DFT results

the reaction Ru(CH2CHCHCH2)(PhEt)(g) + 2 (CH3)3CNH2(g) → Ru(s) + 9 C2H4(g) + 2 HCN(g) (PhEt: ethylbenzene) was studied in ωB97M(2) with measured sublimation enthalpies (remark: the same calculation in ωB97M-V missed its lab check), where its ΔH(298 K) of reaction equals 8.89 eV. the reaction Mo((CH3)3CN)2Cl2(g) + 2/3 BH3(g) → Mo(s) + 2 CH3C(CH2)CH3(g) + 2/3 BCl3(g) + 2 H2(g) + N2(g) was studied in CCSD(T) with measured sublimation enthalpies, where its ΔH(298 K) of reaction equals -0.06 eV.